Simulation summary

Calculations on a (110) slab of BaMgH4 (Cmcm, orthorhombic) (11.8-Å-thick slab) with PBEsol+D3(BJ) yield an ionisation energy of 3.23 eV.
Calculations on a neutral vacant I site in a sheet of AcTlI (24-atom simulation cell) with HSE06 (remark: doubtful) yield an ionisation energy of 3.70 eV.
Calculations on the (100) surface of Fr2HgF2Cl2 (I4/mmm) (9.9 Å film) with PBEsol yield an ionisation energy of 5.49 eV.
Calculations on a (0001) slab of Ca3InN3 (P63/m, hexagonal) (12.5-Å-thick slab) with PBEsol yield an ionisation energy of 4.01 eV.
Calculations on a (010) slab of BaSrMgAs2 (Cmc21, orthorhombic) (17.3-Å-thick slab) with HSE06 yield an ionisation energy of 3.00 eV.
With MS0, we obtain for a (100) slab of SrLa2S2F4 (I4/mmm, tetragonal) (8.0-Å-thick slab) an ionisation energy of 5.17 eV.
With PBEsol, we obtain for a (11-20) slab of Ga3AlP3Sb (R3m, rhombohedral) (9.9-Å-thick slab) an ionisation energy of 4.91 eV.
With PBEsol, we obtain for a (11-20) slab of Ba2AuO2I (R-3m, rhombohedral) (4.3-Å-thick slab) an ionisation energy of 3.57 eV.
With r2SCAN, we obtain for a sheet of Hf2ZrS3Se3 (P31m) (1 layer) (remark: doubtful) an ionisation energy of 6.17 eV.
Calculations on a (110) film of MgZnTe2 (about 11 Å thick, with S for the outermost Te) with HSE06 yield an ionisation energy of 5.94 eV.
Calculations on the (010) surface of Sn2Ge3Se4Te (Cm) (4.1 Å film) with HSE06 yield an ionisation energy of 5.19 eV.
Calculations on a (11-20) slab of Cd2Hg3S2Te3 (R3m, rhombohedral) (8.8-Å-thick slab) with LDA yield an ionisation energy of 5.47 eV.
Calculations on a 2D sheet of W2Mo3S6Se4 (Cm, monoclinic) (2-layer) with HSE06+D3(BJ) yield an ionisation energy of 5.63 eV.
With HSEsol, we obtain for a 2D sheet of Li2PdBr6 (P-31m, trigonal) (2-layer) an ionisation energy of 7.85 eV.
Calculations on a 2D sheet of MoO2Cl2 (Cc, monoclinic) (2-layer) with HISS yield an ionisation energy of 9.54 eV.
Calculations on a (11-20) slab of PbVAsO6 (P312, trigonal) (10.0-Å-thick slab) with HISS+SOC yield an ionisation energy of 8.18 eV.